Simulation summary

GFN1-xTB (tight binding) predicts that rhombohedral Ge2SiC [R3m, #160] (at 4 GPa) has a volume per atom of 16.5 A^3/atom. WC predicts that rhombohedral KNbO3 [R3m, #160] (+1.6% biaxial strain in the (0001) plane) has a CBM effective mass of 1.32 m_e. PET-OMat-S (machine-learned potential) predicts that tetragonal ordered Sc0.25In0.25Al0.5N [P4/mmm, #123] has a lowest Γ-point phonon frequency excluding acoustic modes (imaginary reported as negative) of -132.4 1/cm. PBEsol gives AlLi [P-6m2] a volume per atom of 15.9 A^3/atom. r2SCAN+D3(BJ) gives monoclinic MoSe2 [P21/m, #11] a volume per atom of 20.9 A^3/atom. GW (G0W0 from PBE) predicts that hexagonal ordered Si0.5Sn0.5 [P63mc, #186] has a calculated smallest valence-to-conduction band gap at the same k-point of 0.591 eV. PET-MAD-S 1.6 (machine-learned potential) gives orthorhombic ordered Ta0.5Nb0.5P [Imm2, #44] a bulk modulus of 170 GPa. r²SCAN predicts that 24R-SiC (at 4 GPa) has a calculated smallest valence-to-conduction band gap at the same k-point of 3.247 eV. When SiC (cubic, F-43m) at ambient pressure is measured, the smallest direct gap is 6.0 eV (300 K). PBEsol predicts that AuGa3 [Amm2] (+4.5% biaxial strain in the (001) plane) has an electronic density of states near the Fermi level (within about 0.2 eV) of 0.376 states/eV per atom and an average of the two in-plane principal stresses (tension taken as positive) of 2.473 GPa. optB86b-vdW predicts that hexagonal CoCu [P-6m2, #187] has a volume per atom of 11.2 A^3/atom. PBE+D3(BJ) gives monoclinic HfPtSe4 [P2/m, #10] (+2% biaxial strain in the (100) plane) a longest Hf bond length in the first coordination shell of 2.685 angstrom and an out-of-plane strain ε⊥ for the (100) orientation of -2.028 %. PW91 gives trigonal CoPtNi [P3m1, #156] (remark: doubtful: it includes the strain energy of another functional's geometry) a heat of formation of 0.02 eV atom⁻¹.